Calculated properties

With RPBE//rev-vdW-DF2, we obtain for the reaction Ni(CH3CH(CH2)CH3)(tmeda)Cl* → Ni(CH3C(CH2)CH3)(tmeda)Cl* + H* on Al-terminated Ni2Al3(10-11) (tmeda: tetramethylethylenediamine) (remark: further bonds break past the saddle) a transition-state energy relative to the adsorbed reactant of 0.99 eV.
With hybrid DFT (HSE06), we obtain for Nb_Sn–Zn_Sn in rutile tin dioxide (P42/mnm) (charge +1, spin 1, about C1 symmetry, nucleus: O with 2 Sn at 2.15 to 2.17 Å and 1 Zn at 2.32 Å, with the most spin) a ¹⁷O A_iso of -25.1 MHz, an A_dip(¹⁷O) (A∥ = A_iso + 2A_dip) of -67.2 MHz, a ¹⁷O NQCC of -14.2 MHz, an EFG asymmetry parameter η of 0.35, a spin-up minus spin-down electron count in the atom's Voronoi cell of 0.932 electrons and a s-orbital spin population in the atom's PAW sphere of 0.013 electrons.
Calculations on Ba_Hf–Sn_Hf in m-hafnia (lowest-energy configuration for each charge state) with hybrid DFT (HSE06) (remark: the supercell may bias an open shell's anisotropy; it may have changed its form; not checked against measurements) yield an ε(-1/-2) − E_VBM at -2% biaxial (001) strain of 1.851 eV.
Calculations on the P21/c monoclinic phase of ZrO2 with Ce dopants occupying 6.25% of cation sites (polar-phase (001) in-plane lattice, ε_∥ = +2%, this phase in its lowest-energy epitaxial orientation, single quasirandom Zr30Ce2O64 supercell) with HSE06 on r2SCAN+rVV10 geometries (remark: not checked against measurements) yield a theoretical E_gap (counting any defect levels) of 4.08 eV.
With RPBE on r2SCAN+rVV10 geometries, we obtain for Mg single atom on defective free-standing 1H-MoSe2 monolayer with a four-atom vacancy (1 Mo + 3 neighbouring Se) cut from the upper side (remark: the same calculation in r2SCAN+rVV10 missed its lab check) a binding energy at the most stable site, relative to the free atom (positive = bound) of 2.08 eV, an energy at the penetration transition state, referenced to the free atom of -1.77 eV, a ΔE at the most stable site, relative to an adatom on the defect-free sheet of -2.07 eV and an energy at the top of the pass-through path measured from the adatom state on the pristine monolayer of -1.76 eV.
With r2SCAN on HSE06 geometries, we obtain for Hf on Ga's site next to Zn on Ga's site in beta-Ga2O3 (C2/m) (charge +1, spin 1/2, on the Ga site with 4 O at a mean 1.84 Å and the Ga site with 6 O at a mean 2.00 Å, about C1 symmetry) a net spin magnetization summed over all Ga sites of -0.02 electrons, a net spin magnetization summed over all Hf sites of 0.00 electrons, a net spin magnetization summed over all O sites of 1.01 electrons and a net spin magnetization summed over all Zn sites of 0.01 electrons.
With hybrid DFT (HSE06), we obtain for oxygen vacancy near the interface of silicon (001) with SiO2 (in the amorphous SiO2, 0.5 Å away from interface 1) (remark: one site in one model; a metastable level; this method missed its lab check) a (+2/+1) charge transition level above the Si VBM of 0.20 eV.
With r2SCAN+rVV10, we obtain for a C atom (bonded to H, N and C; one of 2 alike) of intact adsorbed pyridine on bare Cu2O(111) (coverage 0.81 per nm²) (remark: another termination may be more stable; the surface is metastable, as it has a lower form; includes a rearrangement of the slab) a C–H bond length of 1.09 Å, a C–N bond length of 1.35 Å, a r(C-C) of 1.38 Å and a vertical distance above the highest heavy atom of the adsorbate-free surface of 2.1 Å.
With rev-vdW-DF2, we obtain for the reaction Ir(MeCp)(cod)* → Ir(cod)* + (MeCp)* on Ir(111) precovered with 5.0 O per nm² (1.61 nm² cell, cod: 1,5-cyclooctadiene) (remark: this method missed its lab check on clean surfaces' barriers; the barrier may be too high, as the path starts above the reactants' lowest state; the saddle is mainly another motion than the bond's breaking; the clean surface's value is doubtful) a transition-state energy relative to that on the clean surface, both referenced to the gas phase of 0.03 eV.
With hybrid DFT (HSE06), we obtain for N on S's site in zinc-blende ZnS (F-43m) (net spin 1 μB at charge +2 and 0 μB at charge +1) (remark: it has rearranged away from the named sites; such energies were too low in their lab check) a vertical transition energy for radiative electron capture, initial charge state +2 of 2.28 eV and a vertical optical transition energy for hole ionization at q = +2 of 1.10 eV.
With HSE06 on r2SCAN geometries, we obtain for an O atom (bonded to 1 In and 2 Zn; to 2 In and 2 Zn without the defect; 2.14 Å from the defect) at an O vacancy (charge 0; the missing O was bonded to 1 In and 2 Zn; nearest metals Zn at 1.9 Å, Zn at 2.0 Å, Ga at 2.7 Å, In at 2.7 Å and Zn at 3.5 Å) in amorphous indium gallium zinc oxide with an atomic ratio of In:Ga:Zn = 1:1:2 (remark: such values missed their lab check; a learned potential made the glass) a C_Q(¹⁷O) of -2.99 MHz.
Calculations on As on Si's site next to Cl on C's site in 4H-SiC (P63mc) (on the hexagonal site of C and the hexagonal site of Si, net spin 1 μB at charge +1 and 0 μB at charge 0) with DD-r2SCAN (remark: depends on the cell's size; from an extrapolated curve; such barriers missed their lab check, and real ones can be far lower) yield a classical h⁺ capture barrier (CCD curve crossing, q_initial = 0) of 2.20 eV.
Calculations on zb-AlN:Sr,Ti with Sr on 12.5% and Ti on 12.5% of cation sites (stress-free, Al36Sr6Ti6N48 SQS supercell, one configuration) with HSE06 on r2SCAN+rVV10 geometries (remark: this method missed its lab check) yield a theoretical E_gap (counting any defect levels) of 2.45 eV.
Calculations on the aqueous cleavage of the Ti-N bond of TiF3-NHTi(OH)3 (a cluster model of the oxidised surface of a nitride of Ti) by OH⁻ (3 further explicit waters, etchant at 1 mol/L, hydrolysis) with PBE0-D3(BJ)/SMD//B3LYP-D4 (remark: this method missed its lab check; includes the metal's uptake of water; the metal may hold too few waters; forms with a further bridge, which can be much lower, were left out) yield a complexation free energy at 25 °C (reactant complex minus separated reactants) of -119.9 kJ mol⁻¹ and a Gibbs energy ΔG of the post-reactive complex relative to the reactants at infinite separation (25 °C) of -170.6 kJ mol⁻¹.
With hybrid DFT (HSE06), we obtain for C_O–Li_i in quartz (silica) (P3221) (charge 0, spin 1/2, about C1 symmetry, nucleus: Li with 4 O at 1.74 to 2.16 Å, part of the defect, 4.69 Å from the atom with the most spin) a ⁷Li principal hyperfine coupling constant of smallest magnitude of -0.31 MHz, an intermediate-magnitude principal value of the ⁷Li hyperfine tensor of -0.33 MHz and a ⁷Li A-tensor eigenvalue with the largest absolute value of 0.48 MHz.
With HSE06 on r2SCAN+rVV10 geometries, we obtain for wurtzite Al0.75Sc0.25N with Ca on 4.17% of the cation sites and Hf on 4.17% of the cation sites (stress-free, one quasi-random Al32Sc12Hf2Ca2N48 cell) (remark: this method missed its lab check) a theoretical E_gap (counting any defect levels) of 4.25 eV.
With DD-PBE0 on HSE06 geometries, we obtain for Ga_Al–Mg_Al in theta-aluminum oxide (charge +1, spin 1, on the Al site with 4 O at a mean 1.77 Å and the Al site with 6 O at a mean 1.93 Å, about C1 symmetry, nucleus: Ga with 4 O at 1.81 to 1.85 Å, part of the defect, 4.24 Å from the atom with the most spin) (remark: the isotropic part lacks core polarization) a ⁶⁹Ga isotropic hyperfine coupling of -0.97 MHz and an axial hyperfine coupling constant b of ⁶⁹Ga (with A∥ = a + 2b) of 0.14 MHz.
With DFT (PBEsol), we obtain for Si diffusion along the Σ3 (110) twist grain boundary in bcc Mo (remark: the same calculation in r2SCAN missed its lab check) a segregation energy referenced to the solute's lowest-energy site in bulk Mo (negative values favor segregation) of -0.10 eV.
Calculations on Si impurity replacing Hf at the 180° DW on (010) in the polar o-phase (Pca2_1) of HfO2 (tetragonal-preserving, in-register wall, +1% biaxial strain normal to the polar direction, q=0, defect at (0, 0, 0) in non-polar parent coordinates, wall area per defect 53 Å²) with PBEsol on r2SCAN+rVV10 geometries (remark: not checked against measurements; the wall slides freely from some places; the wall is held partway through a step, so it depends on the defects' spacing) yield a binding energy between defect and domain wall, E_b > 0 for attraction of 0.781 eV.
Calculations on the etch step Br2(g) → Br (held as an anion, near the surface but with no covalent bond to it) + Br (on a further Si and its neighbour Si), with the surface's Si-Si parted (the first reaction of Br2 near the Si-Si dimer bond of (*Si)2(*SiH)SiBr) on hydrogen-passivated Si(100)-2×1 surface with one hydrogen atom on each dimer atom (periodic slab with a lateral area of 1.18 nm²) with transition-state theory on rev-vdW-DF2//r2SCAN+rVV10 (remark: r2SCAN+rVV10 missed its lab check on barriers; another bond may react more easily) yield a log10 of the elementary-step rate per free surface site in s⁻¹ from the gas at p = 1 Torr and T = 25 °C of 4.0, a log10 of the elementary-step rate per free surface site in s⁻¹ from the gas at p = 1 Torr and T = 250 °C of 3.2, a log10 of the elementary-step rate per free surface site in s⁻¹ from the gas at p = 1 Torr and T = 600 °C of 2.9, a decadic logarithm of the barrier-crossing rate constant in s⁻¹ from the adsorbed state at 25 °C of 7.7, a decadic logarithm of the barrier-crossing rate constant in s⁻¹ from the adsorbed state at 250 °C of 9.7 and a decadic logarithm of the barrier-crossing rate constant in s⁻¹ from the adsorbed state at 600 °C of 10.8.
With hybrid DFT (HSE06), we obtain for B_Mg–B_Mg in magnesium oxide (charge +1, spin 1/2, about C2 symmetry, nucleus: B with 3 O at 1.43 to 1.49 Å, 1 B at 1.82 Å and 3 Mg at 2.43 to 2.44 Å, part of the defect and with the most spin, mean of 2 alike) (remark: this charge is never the stable one; in a test radical the isotropic part was over 25% off the all-electron value) a smallest-magnitude ¹¹B A-tensor principal component of 150 MHz, an intermediate-magnitude principal value of the ¹¹B hyperfine tensor of 150 MHz, a largest-magnitude principal value of the ¹¹B hyperfine tensor of 235 MHz and a core-polarization contribution to the ¹¹B isotropic hyperfine coupling constant of -27.2 MHz.
Calculations on La_Zr–Va_O in ordered Hf0.5Zr0.5O2 (Pc) (polar orthorhombic phase, Hf and Zr in alternate (001) planes, charge 0, spin 1/2, on the O site with 1 Hf and 2 Zr at a mean 2.11 Å, about C1 symmetry, nucleus: Zr with 6 O at 2.02 to 2.24 Å, 3.58 Å from the atom with the most spin) with hybrid DFT (HSE06) (remark: the isotropic part lacks core polarization) yield a Zr-91 spin-dipolar hyperfine constant A_dip (A∥ = A_iso + 2A_dip) of -11.4 MHz.
Calculations on the first transition state in the aqueous oxidation of the Si-As bond of SiF3-AsH2 (a cluster model of arsenic-doped silicon) by H2O2 (3 further explicit waters, etchant at 1 mol/L, multistep oxidation; at this point: Si-O forms and H transfer) with ωB97M-V/SMD//B3LYP-D4 yield a Wiberg bond order (WBO) of the silicon–arsenic bond to the leaving group of 0.94, an IAO charge on the central Si atom of 1.69 e, an IAO charge on the leaving As of -0.08 e and a WBI(Si–O, forming) of 0.35.
Calculations on a Zn atom (bonded to 4 O; 2.37 Å from the defect) at interstitial H (charge +1; as a hydroxyl; nearest metals Zn at 2.4 Å, Ga at 2.4 Å, Zn at 2.5 Å, Zn at 2.7 Å and Ga at 2.9 Å) in amorphous gallium zinc oxide with an atomic Ga:Zn ratio of 1:2 with LAK on r2SCAN geometries (remark: such values missed their lab check; a learned potential made the glass) yield a C_Q(⁶⁷Zn) of 7.0 MHz.